Within RPBE//rev-vdW-DF2, CH3C(C)C(C)CH3(a) → CH3C(C)C(C)CH2(a) + H(a) on the Ru(10-11) facet is found to have an energy barrier for the surface reaction from the adsorbed initial state of 0.97 eV.